initially bare AlN(10-10), after adsorbing 13.0 Cl per nm², 0.93 nm² cell by RPBE//r2SCAN+rVV10 (remark: a rebuilt layer, which a real surface needn't reach) => modification-induced vacuum level shift, measured against the potential deep inside the slab 2.39 eV
α-Al$_2$O$_3$ (0001), hydroxylated to 15.3 bridging OH per nm², with 1.5 HF adsorbed per nm², 1.37 nm² supercell by HSE06//r2SCAN+rVV10 (remark: a rebuilt layer, which a real surface needn't reach) => modification-induced vacuum level shift, measured against the potential deep inside the slab 0.38 eV
reconstructed fluorinated wurtzite ZnO(10-10) surface bearing F, after adsorption of 4.5 HF molecules per nm², 1.34 nm² supercell by r2SCAN+rVV10 (remark: a rebuilt layer, which a real surface needn't reach) => modification-induced vacuum level shift, measured against the potential deep inside the slab -0.52 eV
Cl-terminated Si(111) (one Cl per top Si atom) with 3.5 Cl per nm² additionally adsorbed, 1.15 nm² supercell by r2SCAN+rVV10 (remark: a rebuilt layer, which a real surface needn't reach; this method missed its lab check on level shifts) => modification-induced vacuum level shift, measured against the potential deep inside the slab 0.22 eV
initially bare Si0.5Ge0.5(100), with buckled dimers (p(2×2)), after adsorbing 1.6 HF per nm², 1.23 nm² supercell by HSE06//r2SCAN+rVV10 (remark: one random arrangement of the alloy; r2SCAN+rVV10 missed its lab check on level shifts) => modification-induced vacuum level shift, measured against the potential deep inside the slab 0.37 eV
rutile TiO$_2$ with 0.9 substitutions per nm² (2 Br for one O) on its originally clean (110) facet, 1.15 nm² supercell by rev-vdW-DF2//r2SCAN+rVV10 (remark: a rebuilt layer, which a real surface needn't reach; sensitive to the slab's thickness) => modification-induced vacuum level shift, measured against the potential deep inside the slab 0.33 eV
hydroxylated m-ZrO$_2$ (-111) surface, bridging OH density 4.5 nm⁻², following replacement of 4.5 OH nm⁻² by Cl, 1.33 nm² supercell by rev-vdW-DF2//r2SCAN+rVV10 => modification-induced vacuum level shift, measured against the potential deep inside the slab 1.50 eV
clean InP(110) surface after uptake of 20.4 F atoms/nm², 1.47 nm² supercell by RPBE//r2SCAN+rVV10 (remark: a rebuilt layer, which a real surface needn't reach; r2SCAN+rVV10 missed its lab check on level shifts) => modification-induced vacuum level shift, measured against the potential deep inside the slab 0.30 eV